GGA-PBE run on Co4FePt3 [I4/mmm], +2% biaxial strain in the (001) plane finished: electronic density of states at the Fermi level N(EF) = 1.204 states/eV per atom, maximum site-projected spin moment = 2.996 μ_B, average of the two in-plane principal stresses (tension taken as positive) = 4.641 GPa
GGA-PBE run on hcp Mn (remark: doubtful) finished: electronic density of states at the Fermi level N(EF) = 1.316 states/eV per atom, mean Fermi speed = 2.922 10⁵ m/s
SCAN run on Zr4Al2CO [P-3m1] finished: electronic density of states at the Fermi level N(EF) = 0.430 states/eV per atom
GGA-PBEsol run on TlInNP [No. 160], 1.5 GPa finished: electronic density of states at the Fermi level N(EF) = 0.192 states/eV per atom
WC+SOC run on Ag [Fm-3m] finished: electronic density of states at the Fermi level N(EF) = 0.288 states/eV per atom, mean Fermi speed = 13.90 10⁵ m/s
rSCAN run on palladium nickel silicide PdNiSi [No. 194] finished: electronic density of states at the Fermi level N(EF) = 0.479 states/eV per atom
GGA-PBE run on Cs2HgBiF6 [Fm-3m], at 2 GPa finished: electronic density of states at the Fermi level N(EF) = 0.339 states/eV per atom
r²SCAN run on Ni-Zn-Ga compound NiZnGa2 [No. 164] finished: electronic density of states at the Fermi level N(EF) = 0.476 states/eV per atom, mean Fermi speed = 8.435 10⁵ m/s